compound & symmetry & case & theory & shortest Fe–Se separation, defect charge 0 [Å] & off-center displacement of Fe (charge state 0) [Å] & shortest Fe–Se separation, defect charge -1 [Å] & off-center displacement of Fe (charge state -1) [Å] & shortest Fe–Se separation, defect charge -2 [Å] & off-center displacement of Fe (charge state -2) [Å] \\
\hline
cristobalite-like GeSe2 & I-42d & Fe on Ge's site & HSE06 & 2.35 & 0.03 & 2.39 & 0.01 & 2.44 & 0.01 \\